G0W0@r2SCAN gives As2S9 [R32] (gap: G0W0) a calculated smallest direct gap from G₀W₀, neglecting the electron–hole interaction of 4.03 eV.